DFT results

Formula & System & Theory & Remark & Result \\
\hline
aqueous Si-H hydrolysis of the SiGe model cluster Si(GeH3)F2-H by H2O & +3 explicit H2O, pure H2O, associative, not the lowest path found & r²SCAN-D4/SMD//B3LYP-D4 & this method missed its lab check; rough, as a constrained structure stands in for a saddle & Gibbs free energy of activation ΔG‡ at 25 °C for the greatest climb from the reactants or any previously reached minimum 46.2 kJ mol⁻¹ \\
bond scission in adsorbed SiClI3 yielding SiClI2* + I* on the Si/Ti-terminated (131) plane of the C54 polymorph of TiSi2 (Miller indices for a < b < c) & - & harmonic transition-state theory on rev-vdW-DF2 & this method missed its lab check on barriers; it probably has a faster way to split; no saddle, as the path falls straight to the products; a reactant or product has no intact minimum & log10 of the backward rate constant in site⁻¹ s⁻¹ at 300 °C and unit coverages 1.7 \\
gas-phase dissociative ionization e⁻ + Hf(OiPr)2 → Hf(OiPr) + OiPr⁺ (rearranged) + 2 e⁻ & - & ωB97M-V//ωB97X-D3(BJ) & not checked against measurements & Eth (thermochemical, 0 K) 10.78 eV \\
zincblende Al0.67Sc0.33N with 8.33% B cation substitution & zero pressure, one Al28Sc16B4N48 SQS & PBEsol & not checked against measurements & a-axis lattice constant 4.491 Å \\
the reaction Hf(NH)Cl3* → HfCl3* + NH* on Hf/N-terminated HfN(100) & - & harmonic transition-state theory on r²SCAN+rVV10//rev-vdW-DF2 & the same calculation in rev-vdW-DF2 missed its lab check on barriers; only an estimate, as no saddle converged & log10 k_fwd (s⁻¹) at 200 °C -14.7; log10 k_fwd (s⁻¹) at 300 °C -9.9; log10 k_fwd (s⁻¹) at 400 °C -6.6 \\
amorphous In-Ga-Zn oxide (In:Ga:Zn = 4:1:1) & In atom (bonded to 5 O at 2.07 to 2.25 Å), defect-free, quenched sample 1 & HSE06 on r²SCAN geometries & such values missed their lab check, which had only other elements; a learned potential made the glass & QCC C_Q for In-115 -228 MHz \\
wurtzite BeO & hafnium at the beryllium position (Hf_Be), defect charge of +2 & PBEsol & rough, as a distortion around the defect is nearly unstable & Hf–O stretching force constant for the 3 nearest O neighbors 25.1 eV/Å²; bond-stretching force constant k between Hf and its 4th closest O atom 19.9 eV/Å² \\
stack of pseudomorphic Si on Si0.75Ge0.25(001) & heterointerface 2 & TASK & the same calculation in HSE06 missed its lab check & valence band offset (VBM of Si0.75Ge0.25 less that of Si) 0.13 eV \\
isolated neutral O–S atom pair & collision: head-on, energy: CM frame, electronic state: lowest found & scalar-relativistic ωB97M-V & not checked against measurements & turning-point distance for a collision energy of 1000 eV 0.3301 Å; turning-point distance for a collision energy of 3000 eV 0.1997 Å \\
Ba-doped SrTiO3 perovskite (5 Ba replacing Sr per 8 f.u.) & one quasi-random cell, stress-free, space group Cm, pseudocubic axes a ≤ b ≤ c, single domain at 0 K and fixed strain & LDA & the same calculation in r2SCAN+rVV10 missed its lab check; seems to include a switch that may be irreversible; the cell is polar, so this may be a frozen ferroelectric's response; omits the quantum motion that keeps real SrTiO3 non-polar & dielectric constant along a between fields of ±1 MV/cm 243; ΔPa at E = 1 MV/cm (stiffer polarity) 9.29 μC cm⁻²; energy storage density at 1 MV/cm along the a axis, in the stiffer sense 3.85 J/cm³; induced polarization P_ind (1 MV/cm, E ∥ a, softer sense) 33.54 μC cm⁻²; stored energy density at 1 MV/cm along a (softer field polarity) 4.10 J/cm³ \\
adsorbate-free Ru (0001) facet & C atom (bonded to 2 H and 2 C; one of 2 alike) of intact adsorbed (benzene)(1,3-cyclohexadiene)ruthenium, θ = 0.99 nm⁻² & RPBE ΔSCF on r²SCAN+rVV10 geometries & its lab check passed, but had no case like this; partly dissociated, with a bond stretched by over 18%; at best metastable, as a reacted form is lower; the hole is probably overscreened in this small cell; a charge-transfer final state, so the main line may lie higher & C 1s binding energy (referenced to the Fermi level, calibrated to one measured line) 284.94 eV \\
gas-phase dissociation HfCpMe2 → HfCpMe + CH3 & - & B2GP-PLYP-D3(BJ)//ωB97X-D3(BJ) & not checked against measurements & bond dissociation energy at 0 K 3.13 eV \\
amorphous oxide with a metal composition of In:Ga:Zn = 2:1:1 & O atom (bonded to 2 Ga and 1 Zn; to 1 In, 2 Ga and 1 Zn without the defect; 2.75 Å from the defect) at an O vacancy holding one H (charge +1; as H on metal; the missing O was bonded to 2 Ga and 1 Zn; nearest metals Ga at 1.9 Å, Zn at 1.9 Å, Ga at 2.4 Å, Ga at 2.4 Å and Ga at 3.4 Å) & LAK on r²SCAN geometries & such values missed their lab check; a learned potential made the glass & oxygen-17 quadrupolar coupling C_Q -3.26 MHz \\
the gas-phase dissociative ionization e⁻ + Rh(NH2)(OAc)2 → Rh(OAc)2⁺ + NH2 + 2 e⁻ & - & PBE0-D3(BJ)//ωB97X-D3(BJ) & not checked against measurements; a ground state's spin is unsure & Eth (thermochemical, 0 K) 10.34 eV \\
bare (110) face of molybdenum & reaction [C6H5N]H* + TaCl5 → [C6H5N]TaCl4* + HCl at a full inhibitor layer of aniline (bound by aniline → C6H6N* + ½ H2; 2.6 per nm²), 1.54 nm² surface unit cell & r²SCAN+rVV10 & - & dTS(H–Cl), reacting atoms 1.44 Å; dTS(Ta–N), reacting atoms 1.90 Å; dTS(N–H), reacting atoms 1.53 Å; dTS(Ta–Cl), reacting atoms 3.79 Å \\
gaseous TiFCl & name: chlorofluorotitanium & B2GP-PLYP-D3(BJ)//ωB97X-D3(BJ) & - & IE_v 8.19 eV \\
Zn-Si co-doped wurtzite AlN with 16.7% Zn and 16.7% Si on the cation sites & single-domain (0001) epitaxial film, -1% biaxial strain, alloy modeled by one Al32Zn8Si8N48 SQS & LDA & the same calculation in r2SCAN+rVV10 missed its lab check & d33,f along the film normal 2.83 pm/V \\
Pt(MeCp)Me3 adsorbed on β-Si3N4(0001) with 6.0 F and 6.0 NH per nm² & not dissociated, surface concentration 0.67E14 cm-2 & RPBE-D3//r²SCAN+rVV10 & not checked against measurements & adsorption energy (negative if bound) -0.58 eV \\
CH3CHCHC(a) → CH2CHCHC(a) + H(a) on the Ir(211) facet & - & harmonic transition-state theory on r²SCAN+rVV10//rev-vdW-DF2 & the same calculation in rev-vdW-DF2 missed its lab check on barriers & log10 k_fwd (s⁻¹) at 200 °C 8.1; log10 k_fwd (s⁻¹) at 300 °C 8.9; log10 k_fwd (s⁻¹) at 400 °C 9.4; log10 of the backward rate constant in site⁻¹ s⁻¹ at 300 °C and unit coverages 1.3 \\
amorphous InGaZnO4 with 6.9 OH groups/nm² & surface Ga atom (bonded to 3 O, and to C of the adsorbate; 1.1 Å below the adsorbate-free surface's top heavy atom) beside intact adsorbed C2H4, θ = 0.86 nm⁻² & PBEsol ΔSCF on r²SCAN+rVV10 geometries & its lab check passed, but had no case like this; one small patch, and a learned potential made the glass; the surface is metastable, as it has a lower form; a bond of the surface opens & Ga 2p3/2 relative binding energy (substrate line set to zero) 0.10 eV \\
bare (101) surface of anatase TiO2 & ordered monolayer of the alcohol C8H18O (R-OH → RO* + H*, R = octyl, H* on a surface anion), 2.58 molecules/nm², 1 per cell & rev-vdW-DF2 & not checked against measurements; protons moved, so the layer isn't quite the equation's product & reaction energy per molecule relative to the uncoated surface and gas-phase molecules (negative = favorable) -1.52 eV; areal reaction energy ΔE/A (uncoated surface and gas as reference, ΔE < 0 favorable) -3.9 eV/nm² \\
amorphous In-Zn oxide (In:Zn = 1:1) & O atom (bonded to 1 In and 3 Zn; 2.74 Å from the defect) at interstitial H (charge -1; as H on metal; nearest metals Zn at 1.8 Å, In at 1.9 Å, Zn at 2.0 Å, Zn at 3.0 Å and In at 3.1 Å) & r2SCAN & not checked against measurements; a learned potential made the glass; it may ionize in a larger cell; usually not the lowest form at this charge; without the cell's charged background, about 0.2 eV higher per unit of positive charge; with the core hole its sign may differ & initial-state ΔBE(O 1s) vs. the O mean in the defect-free film -0.19 eV; initial-state contribution to the O 1s binding energy shift, referenced to the same atom with no defect present -0.10 eV \\
an O vacancy holding one H in amorphous Ga-Zn oxide (Ga:Zn = 1:5) & - & HSE06 & a learned potential made the glass; not checked against measurements; leaves out levels buried in the valence band; some of its traps are shallow in r2SCAN, and may ionise in a larger cell & site-to-site spread (SD) of the occupied defect Kohn-Sham eigenvalue, charge state -1 0.45 eV \\
m-Hf0.5Zr0.5O2(-111) surface (P21/c phase) & with water at a chemical potential of -1.0 eV from a free molecule's energy at 0 K, lowest termination found & r²SCAN+rVV10 & this method missed its lab check & surface energy 1.02 J/m² \\